DFT results

1. a-InGaZnO₄ cooled at a rate of 3 × 10¹² K/s, In atom (bonded to 6 O; 2.65 Å from the defect) at interstitial H (charge -1; as a hydroxyl; nearest metals In at 2.5 Å, In at 2.5 Å, In at 2.7 Å, Zn at 2.8 Å and Zn at 2.8 Å): LAK on r2SCAN geometries (remark: such values missed their lab check, which had only other elements; a learned potential made the glass; it may ionize in a larger cell; metals trap two of the electrons, and in HSE06 such forms are almost never as stable as charge +1; includes a lasting rearrangement of the glass; the sign means little, as η is near 1) C_Q(¹¹⁵In) -96 MHz